Calculated properties

Compound, Space group, System, Functional, Remark, Result
Ir(111) with a (2×2) O adlayer at quarter-monolayer coverage in fcc hollows, -, "band of the skeletal bend at CH bonded to two C and Ru (mixed with the antisymmetric Ru-C stretch of CH bonded to two C and Ru; 2 modes per cell) at the reacting site after the step RuCp2 → Ru(C5H5)* + C5H5*, cell covering 1.0 square nanometres", rev-vdW-DF2, not checked against measurements; the product may have lower forms, "infrared intensity (per cell, field normal to the surface) 0.2 km/mol"
zinc-blende SiGe, F-43m, "Ag on Si's site, an ordered alloy, net spin 2 μB at charge +1 and 1 μB at charge 0", DD-r2SCAN, the spin is unsure, transition level above valence band (+1/0) 0.16 eV; transition level below conduction band (+1/0) 0.94 eV